DFT results

[LAK ΔSCF on r2SCAN geometries] amorphous Ga2O3, O atom (neighbours Ga at 1.86 Å (which has 4 O), Ga at 1.91 Å (4 O), Ga at 2.03 Å (5 O); 3.89 Å from the defect) at interstitial H (charge -1; as H on metal; nearest metals Ga at 1.6 Å, Ga at 1.9 Å, Ga at 2.8 Å, Ga at 2.9 Å and Ga at 2.9 Å) (remark: not checked against measurements; a learned potential made the glass; usually not the lowest form at this charge; without the cell's charged background, about 0.2 eV higher per unit of positive charge): O 1s BE shift vs. mean O BE of the defect-free film = -0.24 eV
[LAK on r2SCAN geometries] a-In2O3, O atom (bonded to 4 In; 3.95 Å from the defect) at an O vacancy holding one H (charge +1; as H on metal; the missing O was bonded to 4 In; nearest metals In at 2.0 Å, In at 2.5 Å, In at 2.6 Å, In at 3.0 Å and In at 3.7 Å) (remark: such values missed their lab check; a learned potential made the glass; the sign means little, as η is near 1): ¹⁷O C_Q = 1.81 MHz
[DLPNO-CCSD(T)/CBS//B3LYP-D4 plus ωB97M-V/SMD solvation with no outer waters and a literature proton hydration energy] the aqueous equilibrium [In(NH3)2(H2O)4]³⁺ ⇌ [In(NH3)2(OH)(H2O)3]²⁺ + H⁺ (remark: the same calculation in ωB97M-V/SMD missed its lab check; the method's mean absolute error on like measurements is 4.4 log units): acid dissociation constant (pKa) at 25 °C = 1.0
[RPBE on rescaled r2SCAN geometries] tetragonal titanium trialuminide (Al3Ti) (space group I4/mmm), free-standing 0.61 nm diameter [001] nanowire, D022 structure, 16 atoms per repeat, as Al12Ti4 (remark: partly reconstructed from the ideal cut): electronic density of states at the Fermi energy, N(EF) = 0.534 states/(eV atom)
[ωB97M-V//ωB97X-D3(BJ)] reaction CBr2I⁺(g) → CBr2(g) + I⁺(g) (remark: not checked against measurements): energy change on dissociation at 0 K = 4.28 eV
[ωB97M-V//ωB97X-D3(BJ)] gaseous HOI, name: hypoiodous acid: O 2p contribution to the orbital occupied by the extra electron at the optimized anion geometry = 70 %, I 5p contribution to the orbital occupied by the extra electron at the optimized anion geometry = 26 %, RMS radius of the excess-electron orbital in the relaxed anion = 1.7 Å
[rev-vdW-DF2] atomic Al on the Al/Sc-terminated Al3Sc(111) surface, periodic surface cell of 1.16 square nanometres (remark: lies above a mixture of thinner and denser layers in rev-vdW-DF2): work function at a coverage of 3.4 per nm² = 4.30 eV, adsorbate Bader charge, averaged over the adlayer, at 3.4 adsorbates/nm² = 0.05 e, work function at a coverage of 5.2 per nm² = 4.26 eV, adsorbate Bader charge, averaged over the adlayer, at 5.2 adsorbates/nm² = -0.06 e, work function at a coverage of 6.9 per nm² = 4.18 eV, adsorbate Bader charge, averaged over the adlayer, at 6.9 adsorbates/nm² = -0.08 e
[r2SCAN ΔSCF] a-InGaZnO4 (low density, 4.75 g/cc), Zn atom (neighbours O at 1.84, 1.85 and 1.93 Å; nearest metal In at 2.95 Å; 3.83 Å from the defect) at interstitial H (charge +1; as a hydroxyl; nearest metals In at 2.6 Å, In at 2.6 Å, Zn at 3.7 Å, Zn at 3.7 Å and Zn at 3.8 Å) (remark: not checked against measurements; a learned potential made the glass; without the cell's charged background, about 0.2 eV higher per unit of positive charge): Zn 2p BE shift vs. mean Zn BE of the defect-free film = 0.70 eV
[transition-state theory on PBEsol with r2SCAN+rVV10's prefactor] single Cu adatom on Re(1 ML, pseudomorphic)/Ru(0001) (remark: not checked against measurements; the added element's arrangement is assumed; only a scale, as the barrier is under 3 kT): rate constant k_hop(400 °C) per path, easiest direction = 1.8e+11 s⁻¹
[ωB97M-V//ωB97X-D3(BJ)] gaseous WF3Cl2, name: dichlorotrifluorotungsten: tungsten 5d content of the orbital vacated by vertical electron removal = 60 %, chlorine 3p content of the orbital vacated by vertical electron removal = 25 %, fluorine 2p content of the orbital vacated by vertical electron removal = 10 %, contribution from outside the free atoms' occupied shells to the orbital emptied by vertical ionisation = 4 %, r_rms of the orbital vacated on vertical ionisation = 1.6 Å
[DD-PBE0] amorphous quaternary In-Ga-Zn-O oxide, In:Ga:Zn = 2:1:3 by atom count (remark: a learned potential made the glass; larger cells give narrower gaps): calculated bandgap with tail states included = 2.98 eV
[HISS] interstitial H near the interface of monoclinic HfO2(001) on amorphous SiO2, 3.2 Å into the amorphous SiO2 from interface 2, bonded to 1 O at charge +1, bonded to 1 Si at charge -1 (remark: one site in one model; its depth differs with its charge; the same calculation in HSE06 missed its lab check): effective correlation energy U_eff at charge state 0 = -2.46 eV